Calculated properties

Q: What does HSE give for ordered Sc<sub>0.6</sub>Al<sub>0.4</sub>N [C2/m, monoclinic]?
A: The calculated band gap is 1.76 eV.